Simulation summary

Crystal; Symmetry; Functional; Remark; Result
TiAg3; I4/mmm; DFT-LDA; -; magnetic moment per atom 0.08 μ_B/atom
BiK3Mg2O6; C2/m, No. 12; r²SCAN; -; "density 4.783 g cm⁻³; mean nearest-neighbour (NN) spacing 2.275 angstrom; unit-cell edge length a 5.563 angstrom; lattice parameter b 9.647 angstrom; c-axis lattice parameter 6.366 angstrom; lattice angle β of the conventional cell 106.8 degrees"
MgSn3Sr; I-4m2, No. 119; HSE; -; min. optical phonon freq. at Γ (imag. as negative) 42.63 cm-1
Li2PbF6; P-31m; optB86b-vdW; doubtful; orientationally averaged effective hole mass (harmonic average) 6.247 m_e
AgCuSc; I4mm, No. 107; GGA-PBEsol; -; atomic volume 16.3 Å³/atom
CaGa6; P4/mmm; r²SCAN; -; enthalpy of formation -0.29 eV per atom
Cd3PbSe6Zn2; Cm, No. 8; GGA-PBEsol; -; low-frequency dielectric constant 13.6
Ba2O7Sb2; Imma, No. 74; HSE; -; calculated minimum direct band gap 3.315 eV